{"formula": "Mg₃In₁₂Sn", "sg": "P4/mmm", "xc": "DFT (r2SCAN)", "ω_p [eV]": 7.01, "root mean square (RMS) electron velocity on the Fermi surface [×10⁵ m/s]": 11.2, "ρλ [×10⁻¹⁶ Ω m²]": 11.9, "lowest Drude plasma frequency [eV]": 6.43, "maximum plasma energy ħω_p [eV]": 7.29, "resistivity × MFP along the best axis [×10⁻¹⁶ Ω m²]": 11.1}
{"formula": "tetraphosphorus nonaoxide", "sg": "R3̄c", "xc": "DFT (r2SCAN)", "electronic band gap at the r2SCAN level without SOC [eV]": 5.88}
{"formula": "CaLaCuSi₃", "sg": "Fmmm", "xc": "DFT (r2SCAN)", "ω_p [eV]": 3.16, "root mean square (RMS) electron velocity on the Fermi surface [×10⁵ m/s]": 4.49, "ρλ [×10⁻¹⁶ Ω m²]": 23.5, "lowest Drude plasma frequency [eV]": 2.30, "maximum plasma energy ħω_p [eV]": 3.76, "resistivity × MFP along the best axis [×10⁻¹⁶ Ω m²]": 16.8}
{"formula": "Ta₂Nb₃Ru₃", "sg": "R3m", "xc": "DFT (r2SCAN)", "mean imaginary dielectric constant ε₂ due to interband transitions at wavelengths of 800 to 2500 nm": 44}
{"formula": "SmSbTe", "sg": "P4/nmm", "xc": "r2SCAN+rVV10", "wavelength of the reflectance dip [nm]": 560, "R at the reflectance dip [%]": 28}
{"formula": "CaSe₂", "sg": "C2/c", "xc": "r2SCAN+rVV10", "E_f [eV per atom]": -1.46}
{"formula": "TlMn₃S₆", "sg": "P3̄m1", "xc": "r2SCAN+rVV10", "saturation magnetic polarisation J_s [T]": 0.59, "spin polarisation P(E_F) [%]": 71}
{"formula": "SrPd₄P₆", "sg": "C2/c", "xc": "DFT (r2SCAN)", "energy offset between the first and second valence bands [eV]": 0.12}
{"formula": "Zr₆Co₂Ag", "sg": "Immm", "xc": "DFT (r2SCAN)", "zirconium 4d density of states at the Fermi energy per eV per zirconium atom": 0.91, "cobalt 3d density of states at the Fermi energy per eV per cobalt atom": 0.46, "silver 4d density of states at the Fermi energy per eV per silver atom": 0.083}
{"formula": "Bi2ZnVO6", "sg": "P4mm", "xc": "r2SCAN+U shifted to the HSE06 gap", "RI (long-wavelength limit)": 2.32, "optical dielectric constant": 5.36, "589 nm refractive index": 2.41, "birefringence in the long-wavelength limit": 0.074, "birefringence at 589 nm": 0.096, "direct optical absorption onset E_onset at 1 μm⁻¹ [eV]": 3.34}
{"formula": "Hf₄BN₃", "sg": "Pm3̄m", "xc": "DFT (r2SCAN)", "modulus of rigidity (G) [GPa]": 178, "Young's modulus E [GPa]": 433, "ν": 0.21, "calculated density [g/cc]": 13.1, "B [GPa]": 251, "A^U": 0.07}
{"formula": "TiTaNbMo", "sg": "Imm2", "xc": "DFT (r2SCAN)", "mean Bader basin volume V_Bader of Ti [Å3]": 11.3, "mean Bader basin volume V_Bader of Ta [Å3]": 19.0, "mean Bader basin volume V_Bader of Nb [Å3]": 17.9, "mean Bader basin volume V_Bader of Mo [Å3]": 19.9}
{"formula": "La₂Pd₄Sn₃Ge", "sg": "P4̄m2", "xc": "DFT (r2SCAN)", "V/N [Å3/atom]": 22.0}
{"formula": "TiNi₄Zn", "sg": "F4̄3m", "xc": "DFT (r2SCAN)", "bulk elastic modulus [GPa]": 195}
{"formula": "SrPt₆P₂", "sg": "Pa3̄", "xc": "DFT (r2SCAN)", "density of states at the Fermi level with spin-orbit coupling [per eV per atom]": 0.34}
{"formula": "BiIn₃Te₆", "sg": "P2₁/m", "xc": "r2SCAN+rVV10", "mean Bader charge on bismuth atoms [e]": 0.72, "mean Bader charge on indium atoms [e]": 0.84, "mean Bader charge on tellurium atoms [e]": -0.54}